Calculated properties

AM05 gives TaRuO4 [Cmmm] (remark: doubtful: it includes the strain energy of another functional's geometry) an E_f of -2.04 eV atom⁻¹.
MACE-MPA-0 (machine-learned potential) gives Pd2PtNi5 [Cmmm] an E_f of 0.01 eV atom⁻¹.
DFT-PBEsol gives NaLaZr2O6 [Amm2] an E_f of -3.26 eV atom⁻¹.
MACE-MPA-0 (machine-learned potential) predicts that TaMo3S8 [P-6m2] (remark: doubtful: it includes the strain energy of another functional's geometry) has an E_f of -0.88 eV atom⁻¹.
BLYP predicts that W3HfSi4 [Pmm2] (remark: doubtful: it includes the strain energy of another functional's geometry) has an E_f of 0.13 eV atom⁻¹.
DFT-PBE gives SnPbGe2 [R3m] an E_f of 0.15 eV atom⁻¹.
DFT-PBE gives La11Mn4In5Ga4 [Cmmm] an E_f of -0.30 eV atom⁻¹.
DFT-PBEsol gives a nanosheet of MoPtS4 (remark: doubtful: it includes the strain energy of another functional's geometry) an E_f of -0.27 eV atom⁻¹.
DFT-PBEsol gives Al2Cu3Co3 [R-3m] an E_f of -0.12 eV atom⁻¹.
WC predicts that Zn4Se3O [Cm] (remark: doubtful: it includes the strain energy of another functional's geometry) has an E_f of -0.74 eV atom⁻¹.
PET-OMat-S (machine-learned potential) gives In5NP3As [Cc] (Cc site ordering, fraction of unlike pairs = 47%) an E_f of -0.11 eV atom⁻¹.
DFT-PBEsol predicts that ordered Ta0.25Nb0.75C [Cmmm] (remark: doubtful: it includes the strain energy of another functional's geometry) has an E_f of -0.65 eV atom⁻¹.